| formula | symmetry | system | method | remark | result |
|---|---|---|---|---|---|
| AlMnZr | Imma | compare: structure | PBEsol | - | V_PBEsol 15.31 Å^3/atom; E_form at the PBEsol level -0.316 eV/atom; largest atomic magnetic moment calculated with the PBEsol functional 0.00 μB |
| BaNi2V2O8 (barium nickel vanadate) | R-3 | - | r2SCAN+U | - | E_f -2.3 eV/atom |
| BiKO2 | C2/c | - | HSE06 | - | theoretical minimum vertical gap between the valence and conduction bands 2.72 eV |
| CoMnSi4 | P4/mmm | - | r²SCAN | - | bulk modulus K 183 GPa |
| CsNbOF4 | C2 | (100) surface | r2SCAN+rVV10 | - | semilocal ionisation potential IP = E_vac − E_V 8.89 eV; depth of the conduction band minimum below the vacuum level in semilocal DFT 3.82 eV |
| In2CdSiN4(110) surface | Pmn21 | - | the study of adsorption in HSE06 (starting from r2SCAN's structures) | - | hybrid-DFT (HSE06) adsorption energy for *O 2.40 eV; hybrid-DFT (HSE06) adsorption energy for *S -0.44 eV; HSE06 adsorption energy of O relative to that of S 2.84 eV |
| CaCdBeSeO4F4 | I-4m2 | - | HSE06 | - | theoretical minimum vertical gap between the valence and conduction bands 6.12 eV |
| Te3SO12 | P21 | - | r2SCAN+D4 | - | E_f -1.0 eV/atom |
| Zn8Ag3Ca3(123) surface | Immm | - | RPBE | relaxed again to a volume 9% larger than its try's | E_ads(N) from RPBE -0.09 eV |
| MgHgTe2 | R3m | - | r2SCAN+rVV10 | - | shear modulus 13 GPa; Young's modulus E 35 GPa |
| AuFe7B7 | Cmcm | - | r²SCAN | - | E_f -0.2 eV/atom |
| Zr5Hf3O15 | Fmm2 | - | r²SCAN | - | ρ_calc 7.65 g/cm^3; decomposition energy ΔE_d (compound minus competing phases) 79 meV atom⁻¹; atomisation energy per atom 7.53 eV/atom |